Relaxed structures from a DFT study of the aqueous cleavage of the Ti-O bond of Ti(OH)2F-OTi(OH)3 (a cluster model of TiO2) by water; 3 further explicit waters, hydrolysis

They can include metastable forms and fragments. Learned potentials proposed many of the starting structures.

The products' complex (1 F, 13 H, 10 O and 2 Ti atoms, singlet), relaxed in B3LYP-D4 in a continuum of water:
26
pbc="F F F"
O -1.08 -2.2 0.399
Ti 0.626 -2.132 1.184
O -0.214 -0.326 2.081
O 1.297 -3.682 0.527
O 1.834 -0.966 0.351
Ti -1.216 1.518 -1.113
O -2.066 0.009 -0.682
O 0.722 0.54 -1.568
F -1.247 1.455 -2.981
O 0.094 3.481 -1.713
O -2.613 2.715 -0.932
O 0.817 -2.57 2.974
O -0.337 1.785 0.571
H -1.259 -2.95 -0.19
H -0.265 0.502 1.499
H 1.324 -4.588 0.87
H -1.699 -0.828 -0.269
H 1.14 -0.02 -0.857
H 0.534 2.208 0.595
H 2.654 -1.346 -0.005
H -2.59 3.6 -1.329
H 0.896 3.231 -2.199
H 0.217 -0.055 2.906
H 0.723 0.013 -2.381
H 1.293 -3.382 3.209
H 0.414 3.988 -0.95

The products' complex (1 F, 13 H, 10 O and 2 Ti atoms, singlet), relaxed in B3LYP-D4 in a continuum of water:
26
pbc="F F F"
O -0.32 2.109 1.376
Ti 1.17 1.04 0.884
O -1.805 0.668 -1.484
O 2.518 2.005 1.662
O 0.7 -0.366 1.918
Ti -2.167 -0.961 -0.197
O -0.982 -1.949 -1.3
O 2.761 -0.128 -0.041
F -1.569 -1.794 1.398
O 0.664 1.183 -0.933
O 1.692 -2.193 -1.26
O -3.697 -1.468 -0.52
O -2.515 0.721 1.095
H -0.409 2.984 0.966
H -2.348 1.46 -1.344
H 3.331 2.238 1.185
H -1.346 -2.473 -2.03
H 2.4 -0.939 -0.52
H 3.43 -0.451 0.584
H -0.084 -0.946 1.786
H 0.7 -2.09 -1.288
H 1.283 0.873 -1.613
H -0.837 0.951 -1.351
H 1.968 -2.268 -2.186
H -1.698 1.301 1.235
H -2.839 0.491 1.98

The reactants' complex (1 F, 13 H, 10 O and 2 Ti atoms, singlet), relaxed in B3LYP-D4 in a continuum of water:
26
pbc="F F F"
O 0.642 -1.496 -0.984
Ti -1.658 0.686 0.308
O -2.969 1.377 1.433
O -1.641 2.118 -0.879
O 0.081 0.669 0.766
Ti 1.592 -0.424 0.811
O 2.505 0.511 2.101
O 0.772 -1.762 1.859
F 3.02 -1.508 0.287
O -1.786 -1.065 1.733
O -2.011 -0.67 -0.95
O 0.616 2.041 -2.383
O 2.327 0.813 -0.793
H -0.333 -1.339 -1.054
H -3.193 0.885 2.238
H -2.447 2.489 -1.273
H 3.376 0.215 2.412
H 1.002 -2.694 1.72
H -0.875 -1.467 1.822
H -2.376 -1.782 1.454
H 0.753 -2.458 -0.945
H -2.242 -0.393 -1.851
H 0.428 1.507 -3.17
H -0.246 2.096 -1.896
H 2.995 0.391 -1.357
H 1.669 1.26 -1.409
